Calculated properties

Within LAK ΔSCF on r²SCAN geometries, an O atom (of a hydroxyl; neighbours Zn at 2.05 Å (which has 4 O), In at 2.10 Å (5 O), Zn at 2.10 Å (4 O); H at 1.042 Å; 1.04 Å from the defect) at interstitial H (charge +1; as a hydroxyl; nearest metals Zn at 2.5 Å, In at 2.6 Å, Ga at 2.6 Å, Zn at 2.6 Å and Zn at 2.8 Å) in amorphous InGaZnO4 of low density (4.75 g/cm³) (remark: a learned potential made the glass; includes a lasting rearrangement of the glass; without the cell's charged background, about 0.2 eV higher per unit of positive charge) is found to have an O 1s chemical shift in binding energy, referenced to the average of all O sites in the defect-free film of 1.04 eV.